DFT results

When a surface Ru atom (bonded to 9 Ru, and to 2 C of the adsorbate; 0.1 Å above the adsorbate-free surface's top heavy atom; one of 2 alike) beside intact adsorbed HfCp2Cl2 on adsorbate-free Ru (0001) facet (at a coverage of 0.99/nm²) is calculated with r²SCAN ΔSCF on r²SCAN+rVV10 geometries (remark: its lab check passed, but had no case like this; partly dissociated, with a bond stretched by over 18%), the E_B(Ru 3d5/2) (E_F = 0, calibrated to one experimental line) is 279.72 eV, the E_B(Ru 3d5/2) − E_B(substrate Ru 3d5/2) is -0.28 eV, the Ru 3d5/2 CLS in the initial-state approximation, relative to the substrate peak is -0.31 eV and the relaxation contribution to the Ru 3d5/2 chemical shift with respect to the substrate peak is 0.03 eV.